Calculated properties

With DFT-r2SCAN, we obtain for Rh2Zn3 [#83] a stiffness coefficient c11 of 250 GPa, a stiffness coefficient c12 of 114 GPa, a stiffness coefficient c13 of 142 GPa, a stiffness coefficient c33 of 217 GPa, a stiffness coefficient c44 of 108 GPa and a stiffness coefficient c66 of 52.9 GPa.

With r2SCAN+rVV10, we obtain for (C8H14N2)Cl2 [#2] a stiffness coefficient c11 of 22.2 GPa, a stiffness coefficient c12 of 8.1 GPa, a stiffness coefficient c13 of 13.8 GPa, a stiffness coefficient c22 of 26.6 GPa, a stiffness coefficient c23 of 17.2 GPa and a stiffness coefficient c33 of 47.4 GPa.

With r2SCAN+rVV10, we obtain for Ti2TaS6 [#12] a stiffness coefficient c11 of 50.1 GPa, a stiffness coefficient c12 of 20.6 GPa, a stiffness coefficient c13 of 49.0 GPa, a stiffness coefficient c22 of 163 GPa, a stiffness coefficient c23 of 22.4 GPa and a stiffness coefficient c33 of 76.6 GPa.

With r2SCAN+rVV10, we obtain for C5H9LiO2 [#14] a stiffness coefficient c46 of -0.8 GPa.

Calculations on RhPd3Sn4 [#6] with DFT-r2SCAN yield a stiffness coefficient c11 of 169 GPa, a stiffness coefficient c12 of 124 GPa, a stiffness coefficient c13 of 94.8 GPa, a stiffness coefficient c22 of 143 GPa, a stiffness coefficient c23 of 99.7 GPa and a stiffness coefficient c33 of 138 GPa.

Calculations on Cu5O4(AsO4)2 [#2] with DFT-r2SCAN yield a stiffness coefficient c11 of 160 GPa, a stiffness coefficient c12 of 39.2 GPa, a stiffness coefficient c13 of 62.0 GPa, a stiffness coefficient c22 of 147 GPa, a stiffness coefficient c23 of 41.3 GPa and a stiffness coefficient c33 of 126 GPa.

Calculations on BiGa2SbO8 [#65] with DFT-r2SCAN yield a stiffness coefficient c11 of 491 GPa, a stiffness coefficient c12 of 16.1 GPa, a stiffness coefficient c13 of 106 GPa, a stiffness coefficient c22 of 310 GPa, a stiffness coefficient c23 of 179 GPa and a stiffness coefficient c33 of 416 GPa.

With DFT-r2SCAN, we obtain for Ba2SrO3 [#164] a stiffness coefficient c11 of 134 GPa, a stiffness coefficient c12 of 51.4 GPa, a stiffness coefficient c13 of 54.3 GPa, a stiffness coefficient c33 of 138 GPa, a stiffness coefficient c44 of 45.4 GPa and a stiffness coefficient c14 of 4.1 GPa.

Calculations on Sc4GaTeSe2 [#10] with DFT-r2SCAN yield a stiffness coefficient c46 of 18.6 GPa.

With DFT-r2SCAN, we obtain for K2LiCoH6 [P-3m1] a stiffness coefficient c11 of 47.2 GPa, a stiffness coefficient c12 of 13.4 GPa, a stiffness coefficient c13 of -3.1 GPa, a stiffness coefficient c33 of 70.7 GPa, a stiffness coefficient c44 of 6.1 GPa and a stiffness coefficient c14 of 1.9 GPa.

With r2SCAN+rVV10, we obtain for C26H39Cl2N2O4Sc [#5] a stiffness coefficient c11 of 16.5 GPa, a stiffness coefficient c12 of 7.2 GPa, a stiffness coefficient c13 of 10.6 GPa, a stiffness coefficient c22 of 20.7 GPa, a stiffness coefficient c23 of 7.5 GPa and a stiffness coefficient c33 of 24.2 GPa.

Calculations on SrMg4Ag [#51] with DFT-r2SCAN yield a stiffness coefficient c44 of 27.3 GPa, a stiffness coefficient c55 of 18.6 GPa and a stiffness coefficient c66 of 36.6 GPa.